amorphous InGaZnO4, Zn atom (bonded to 4 O; 2.44 Å from the defect) at interstitial H (charge -1; as a hydroxyl; nearest metals Zn at 2.4 Å, Zn at 2.4 Å, Zn at 2.5 Å, In at 2.7 Å and Ga at 2.8 Å); r2SCAN (remark: not checked against measurements; a learned potential made the glass; metals trap two of the electrons, and in HSE06 such forms are almost never as stable as charge +1; includes a lasting rearrangement of the glass; without the cell's charged background, about 0.2 eV higher per unit of positive charge; with the core hole its sign may differ); initial-state ΔBE(Zn 1s) vs. the Zn mean in the defect-free film 0.05 eV; defect-induced initial-state shift in the Zn 1s binding energy of the same atom 0.10 eV